Calculated properties

(100)-oriented MoPt2-type VNi2 surface, 6.2 Å thick layer by PET-OMat-S (machine-learned potential) => surface energy 2.66 J m-2
Ag2GeS3 (space group Cmc21), (100) surface, 11.7 Å film by PBEsol+D3(BJ) => CBM depth below vacuum 4.46 eV
(10-10)-oriented In3AlGa2P3As3 surface (space group P31m, trigonal), 6.2 Å thick layer by PBE => CBM depth below vacuum 4.40 eV
SnC2SiO8 (space group Imm2) by PBEsol => density ρ 3.594 g/cm3, mean NN distance 1.430 Å, lattice constant a 5.801 Å, lattice constant b 6.175 Å, lattice parameter c 7.708 Å, mean interatomic distance between carbon and its 6 nearest neighbouring atoms 2.207 Å